DFT (r2SCAN) gives an iron-for-silicon substitution (FeSi) in 3C-SiC (charge +1, 1 unpaired electron) an off-center displacement of Fe of 0.00 Å.